SnZn$_{3}$S$_{4}$ (space group P$\bar{4}$3m, #215); r2SCAN; calculated density 4.044 g cm⁻³; average nearest-neighbor distance ⟨d$_{NN}$⟩ 2.421 Å; lattice parameter a 5.667 Å; mean interatomic distance between zinc and its 4 nearest neighbouring atoms 2.379 Å